Simulation summary

Compound & Symmetry & System & Method & Remark & Result \\
\hline
BaCeMn2O6 & P4/mmm, No. 123 & - & r2SCAN & - & density of states within about 0.2 eV of the Fermi level 0.523 states/eV per atom; spin polarisation near the Fermi level 100 %; largest spin moment on one atom 3.457 μB \\
Lu2TeS & P63/mmc & - & LAK & - & density of states within about 0.2 eV of the Fermi level 0.223 states/eV per atom \\
PtInPb & P4/nmm, No. 129 & - & vdW-DF-cx & - & density of states within about 0.2 eV of the Fermi level 0.369 states/eV per atom \\
AlAgF6 & R-3, No. 148 & - & PBEsol & doubtful: a missing or small moment may come from starting with too little spin, or none & density of states within about 0.2 eV of the Fermi level 1.310 states/eV per atom \\
Ca2Cu3AlPb4 & P-4m2 & - & TM & - & density of states within about 0.2 eV of the Fermi level 0.358 states/eV per atom \\
HfZrMoTe6 & P3m1, No. 156 & - & r2SCAN+rVV10 & - & density of states within about 0.2 eV of the Fermi level 0.367 states/eV per atom \\
MnNiGa4 & P4/mmm, No. 123 & - & BEEF-vdW & - & density of states within about 0.2 eV of the Fermi level 0.503 states/eV per atom; spin polarisation near the Fermi level -17.53 %; largest spin moment on one atom 2.371 μB \\
L12 VCo3 & - & - & r2SCAN & - & density of states within about 0.2 eV of the Fermi level 0.660 states/eV per atom; mean Fermi velocity 3.098 10⁵ m/s \\
CTe2 & P-3m1, No. 164 & - & MS-PBEl & - & density of states within about 0.2 eV of the Fermi level 0.589 states/eV per atom; mean Fermi velocity 7.145 10⁵ m/s \\
D022 NbPd3 & - & at 8 GPa & mBEEF & - & density of states within about 0.2 eV of the Fermi level 0.416 states/eV per atom; mean Fermi velocity 4.933 10⁵ m/s \\
Ta5Cr4 & I4/mmm, No. 139 & on the lattice of Ta5W4 & PBEsol & - & density of states within about 0.2 eV of the Fermi level 1.097 states/eV per atom \\
ScSe3 & Cmcm, No. 63 & - & mBEEF & - & density of states within about 0.2 eV of the Fermi level 0.154 states/eV per atom \\
Ti3VWN5 & R3m & - & HSEsol & - & density of states within about 0.2 eV of the Fermi level 0.340 states/eV per atom \\
Co4Al3Si & P4/mmm, No. 123 & - & r2SCAN & - & density of states within about 0.2 eV of the Fermi level 0.306 states/eV per atom; spin polarisation near the Fermi level 56.70 %; shear modulus (Hill average) 120.9 GPa; Young's modulus (Hill average) 302.0 GPa; elastic constant C11 323.7 GPa; elastic constant C12 139.1 GPa \\
L11 PtCu & R-3m & -1% uniaxial strain along [11-20] & AM05 & - & density of states within about 0.2 eV of the Fermi level 0.436 states/eV per atom; mean Fermi velocity 7.267 10⁵ m/s \\
NiAs-type TiSe & P63/mmc, No. 194 & at 3 GPa & rSCAN & - & density of states within about 0.2 eV of the Fermi level 0.572 states/eV per atom; mean Fermi velocity 2.472 10⁵ m/s \\
NbS & P-6m2 & +1.5% biaxial strain in the (0001) plane & rSCAN & - & density of states within about 0.2 eV of the Fermi level 0.635 states/eV per atom; mean Fermi velocity 5.467 10⁵ m/s \\
YPt2B2C & I4/mmm & -1% uniaxial strain along [001] & r2SCAN & - & density of states within about 0.2 eV of the Fermi level 0.332 states/eV per atom; energy relative to the unstrained cell 1.319 meV/atom; uniaxial stress, positive in tension -3.225 GPa \\
La4In2O & I4/mmm, No. 139 & - & HSE06 & - & density of states within about 0.2 eV of the Fermi level 0.406 states/eV per atom \\
AgCu4NiSn2 & Pm, No. 6 & -1% biaxial strain in the (010) plane & PBEsol & - & density of states within about 0.2 eV of the Fermi level 0.377 states/eV per atom; energy relative to the unstrained cell 1.772 meV/atom; mean in-plane stress, positive in tension -1.745 GPa \\
Zr3SnN & Cmcm, No. 63 & - & PBEsol & - & density of states within about 0.2 eV of the Fermi level 0.470 states/eV per atom; shear modulus (Hill average) 70.33 GPa; Young's modulus (Hill average) 181.9 GPa; Poisson's ratio (Hill average) 0.293; longitudinal speed of sound in a polycrystal 5.644 km/s; transverse speed of sound in a polycrystal 3.054 km/s \\
ZnPb4S2Se3 & I-4m2, No. 119 & on the lattice of ZnHg4S2Se3 & PBEsol & - & density of states within about 0.2 eV of the Fermi level 0.207 states/eV per atom \\
Hf4Nb4Mo & I4/mmm & -2.4% uniaxial strain along [100] & optPBE-vdW & - & density of states within about 0.2 eV of the Fermi level 1.522 states/eV per atom \\
anti-CdI2-type Ti2O & P-3m1, No. 164 & +4.5% shear strain between [0001] and [1-100] & LDA (VWN) & - & density of states within about 0.2 eV of the Fermi level 0.373 states/eV per atom; mean Fermi velocity 3.720 10⁵ m/s \\